compound; space group; system; functional; density of states within about 0.4 eV of the Fermi level [states/eV per atom]
In4Y3; R-3, #148; neutral vacant In site (8-fold site), supercell of 28 atoms; r2SCAN; 0.635
B3N2As; P3m1, #156; -; HSEsol; 0.059
SiS (silicon monosulfide); Cmc21, #36; -; PBEsol+D3(BJ); 0.052
hcp Ag; P63/mmc; -; rev-vdW-DF2; 0.277
In2Sc6O; Fm-3m, #225; neutral In self-interstitial, supercell of 36 atoms; r2SCAN; 0.987
La2AsTe; R-3m, #166; -; HSE06; 0.344
Ti4NbNi3Ge4; Pm; neutral Ni-on-Ti antisite (next to 5 Ge), 24-atom cell; r2SCAN; 0.702
W2Ta6Ca6N15Cl; R3m, #160; -; PBEsol; 0.391
SnInAg2Te4; I-42m, #121; Bi-for-Ag substitution, substituted fraction x = 1/8; r2SCAN; 0.258
La4Mg3; Cmmm, #65; neutral vacant Mg site (site 1 of 2), supercell of 28 atoms; HSE06; 1.078
Cu12Ca; C2/m, #12; neutral vacant Cu site (site 3 of 3), supercell of 26 atoms; r2SCAN+D3(BJ)-ATM; 0.308
AlZr4C2Sb; P-6m2, #187; neutral Al-on-Zr antisite (site 2 of 2), supercell of 32 atoms; r2SCAN; 0.403
HgAgF6; P-1, #2; -; LDA; 0.279
ZrSc3O6; P21/m, #11; As-for-O substitution (site 2 of 6), substituted fraction x = 1/24; HSE06; 0.063
RhMoZrHf; F-43m, #216; neutral vacant Zr site, supercell of 32 atoms; HSE06; 0.594
hexagonal pentaniobium trisilicide; -; W-for-Si substitution, x_W = 16.7%; PBEsol; 0.785
Ag3Au2La3; P31m, #157; Pd-for-Au substitution, substituted fraction x = 1/6; PBEsol; 0.729
Sc2NO; R-3m, #166; -; optB88-vdW; 0.269
Ir9HfSc2; P4/mmm, #123; -; PBEsol; 0.882
ordered Ta0.2Nb1.8C; P3m1, #156; B-for-C substitution (site 2 of 5), x_B = 20%; HSE06; 0.344
SnSTe; Pmc21, #26; -; r2SCAN; 0.171
VTi7C2N6; P1, #1; neutral vacant Ti site (site 7 of 7), supercell of 32 atoms; LDA; 0.380
Al3Co2Ti; P4/mmm, #123; Zn-for-Al substitution (8-fold site), substituted fraction x = 1/12; PBEsol; 0.622
MoTiSe2Te2; P3m1, #156; P-for-Se substitution (site 4 of 4), substituted fraction x = 1/12; AM05; 0.560